O at the Σ5 (210)[001] symmetric tilt grain boundary in fcc Cu (interstitial, 7.0 solute atoms per nm²) was studied in PBEsol + Landauer transport (remark: the same calculation in r2SCAN missed its lab check on pure metals' clean boundaries), where its solute-induced increase in specific grain boundary resistance equals 1.01 fΩ m², its resistance–area product (RA) equals 1.15 fΩ m², its average electron reflection coefficient equals 57.1 % and its G/A (Landauer) equals 0.4978 ×10¹⁵ S/m².
C substituting for Si at the Σ5 (310)[001] symmetric tilt grain boundary in fluorite CoSi2 (1.12 solute atoms per nm²) was studied in PBEsol + Landauer transport (remark: the same calculation in r2SCAN missed its lab check on pure metals' clean boundaries; a lower structure may exist; may not be converged), where its solute-induced increase in specific grain boundary resistance equals 0.39 fΩ m², its resistance–area product (RA) equals 2.62 fΩ m², its average electron reflection coefficient equals 67.9 % and its G/A (Landauer) equals 0.2593 ×10¹⁵ S/m².